PBEsol on r2SCAN+rVV10 geometries run on a free-standing (001) film of 6 cation layers cut from monoclinic (P21/c) Hf0.5Zr0.5O2, Hf and Zr in alternate planes, 2×1 cell, bare, doped with 2 Y for Hf and 1 O vacancy per 53 Å² cell, dopants in the second cation layer at the face with the lower vacuum level before doping (remark: not checked against measurements) finished: E_sol (from bixbyite Y2O3, releasing m-HfO2) = 0.410 eV per Y, ΔE_vac(doped) − ΔE_vac(undoped), both taken as the originally higher-E_vac face minus the originally lower one = -0.55 eV